DFT results

Task: estimate the r2SCAN+rVV10 result for monoclinic VTe2 (C2/m).
Answer: J$_{s}$ 0.22 T and spin polarisation at the Fermi level 50 %

Task: estimate the r2SCAN result for orthorhombic V$_{3}$MoFe$_{2}$ intermetallic (Cmmm).
Answer: J$_{s}$ 0.20 T and spin polarisation at the Fermi level 22 %

Q: What does r2SCAN give for Ni21Pt2B6 (Fm-3m)?
A: The J$_{s}$ is 0.13 T and the spin polarisation at the Fermi level is -38 %.

Task: estimate the r2SCAN+U result for trigonal TlVS$_{2}$O$_{8}$ (P$\bar{3}$).
Answer: J$_{s}$ 0.14 T